## Ta4V13Cr3B16 (Pmmm)
DFT (r2SCAN) results
remark: the magnetic order is undecided
largest site-resolved magnetic moment: 1.01 μB
net magnetization: 0.02 T
Fermi-level spin polarization magnitude: 5 %
energy gain of the FM state over the most stable alternative spin configuration: 0.0 meV per magnetic atom

## CrHf3N3 (No. 123)
DFT (r2SCAN) results
largest site-resolved magnetic moment: 1.59 μB
net magnetization: 0.00 T
Fermi-level spin polarization magnitude: 0.00 %
energy gain of the FM state over the most stable alternative spin configuration: -8 meV per magnetic atom

## Fe2BP (No. 4)
DFT (r2SCAN) results
largest site-resolved magnetic moment: 1.72 μB
net magnetization: 0.00 T
Fermi-level spin polarization magnitude: 0.00 %
energy gain of the FM state over the most stable alternative spin configuration: -8 meV per magnetic atom

## Pr2Co12P7 (P-6)
DFT (r2SCAN) results
remark: 4f moments left out
largest site-resolved magnetic moment: 1.45 μB
net magnetization: 0.42 T
Fermi-level spin polarization magnitude: 75 %
energy gain of the FM state over the most stable alternative spin configuration: 22 meV per magnetic atom